BaAu₂In₂ [Pnma]
functional: r²SCAN
formation energy: -0.66 eV per atom

Y₁₂Co₅Bi [Immm]
functional: r²SCAN
formation energy: -0.21 eV per atom

CNGS [P321]
functional: r2SCAN+rVV10
formation energy: -2.92 eV per atom

Ti₂CoNi [P4/mmm]
functional: r²SCAN
formation energy: -0.36 eV per atom

LuAgGa2 [Cmcm]
functional: r²SCAN
formation energy: -0.44 eV per atom

BiScO₄ [I4₁md]
functional: r²SCAN
formation energy: -2.12 eV per atom

Zr₃RhN [Cmcm]
functional: r²SCAN
formation energy: -1.20 eV per atom

Ag₃SiSe₄ [I-42m]
functional: r2SCAN+rVV10
formation energy: -0.23 eV per atom

SrNi₄Zn₈ [I4/mmm]
functional: r²SCAN
formation energy: -0.22 eV per atom

BaPb₁₅Se₁₆ [Im-3m]
functional: r2SCAN+rVV10
formation energy: -0.77 eV per atom

SrTm₂S₄ [Pnma]
functional: r²SCAN
formation energy: -2.47 eV per atom

Ag₁₆RhSn₇Te₈S₁₆ [P1]
functional: r2SCAN+rVV10
formation energy: -0.21 eV per atom

trirutile zinc tantalate
functional: r²SCAN
formation energy: -2.79 eV per atom

β-Ga2O3 [C2/m]
functional: PBE0
formation energy: -1.97 eV per atom
experimental value: formation enthalpy = -260.3 kcal/mol, or -2.258 eV/atom (β, 298 K)

TiFeBe₂ [Fm-3m]
functional: r²SCAN
formation energy: -0.12 eV per atom

Sr₂Mg₁₇ [R-3m], treated as non-magnetic
functional: r²SCAN
formation energy: -0.05 eV per atom

orthorhombic palladium disulfide
functional: r²SCAN
formation energy: -0.34 eV per atom
experimental value: formation enthalpy = -18.7 kcal/mol (298 K)

CdZn₇Sn₈As₁₆ [I-4]
functional: HSEsol
formation energy: -0.24 eV per atom

Nb₇Te₆ [P-1]
functional: r²SCAN
formation energy: -0.48 eV per atom

Mg₁₆Zn₈PoSe₁₅S₈ [P1]
functional: r2SCANh
formation energy: -1.31 eV per atom

LaIr₃Ge₂ [P6/mmm]
functional: r2SCAN+rVV10
formation energy: -0.72 eV per atom

Zr₃Zn₂O [P4₁32]
functional: r²SCAN
formation energy: -1.13 eV per atom

lanthanum yttrium oxide [Ibca]
functional: HSE
formation energy: -3.59 eV per atom

C₂H₄B₂O₂ [C2/c]
functional: r2SCAN+rVV10
formation energy: -0.27 eV per atom